DFT results

Formula  Space group  Case  Method  Remark  Result
amorphous In-Ga-Zn-O (In:Ga:Zn = 1:2:1)  -  In atom (bonded to 7 O at 2.13 to 2.59 Å), sample 5, generated by quenching, no defect introduced  r2SCAN with semicore states  such values missed their lab check, which had only other elements; a learned potential made the glass; the sign means little, as η is near 1  ¹¹⁵In NMR quadrupolar coupling parameter C_Q -217 MHz
unpassivated NiO(100) surface  -  ligand transfer O* + Hacac → O-H* + acac*, which hands acac to a top Ni atom (originally bonded to 5 O), surface unit cell of 1.38 nm²  rev-vdW-DF2//r2SCAN+rVV10  not checked against measurements  adsorption energy of the reactant in the initial state, negative when bound -1.02 eV; energy of the product relative to the separated reactants -0.95 eV
Hf(C₆H₅O₃)(OH)(H₂O)₄²⁺ (aq)  -  pentagonal bipyramidal, singlet, ligand bound by 1 carbonyl O and 1 phenolic O; ligand, in any protonation state: maltolate  B3LYP-D4/C-PCM with 12 explicit outer waters  -  average Hf–O_phenol distance 2.158 Å; mean bond length from Hf to the ligand's carbonyl O 2.229 Å; d_avg(Hf–OH) 2.012 Å; mean hafnium–oxygen distance for inner-sphere water ligands 2.213 Å; n_HB donated to outer-shell waters 8; number of hydrogen bonds donated to the solute by outer-shell water molecules 3
InP  F-43m  Cu on In's site at the P core of the 30° Shockley partial, Burgers vector 1/6⟨112⟩, line along ⟨110⟩, glide plane (111), core structure: glide set, with its core atoms paired along the line, one defect per 16.7 Å of line  HSE06 on r2SCAN geometries  not checked against measurements; includes the potential of a charged line, which depends on the cell  core-site defect level (-1/-2) above bulk E_v 0.87 eV